| Compound | Functional | Remark | G_ads (harmonic), 10 Pa, 200 °C [eV] | G_ads (harmonic), 10 Pa, 300 °C [eV] | G_ads (harmonic), 10 Pa, 400 °C [eV] |
|---|---|---|---|---|---|
| Ru(0001) with adsorbed CHCOH | optB88-vdW//rev-vdW-DF2 | the same calculation in rev-vdW-DF2 missed its lab check on binding energies | -2.13 | -1.86 | -1.58 |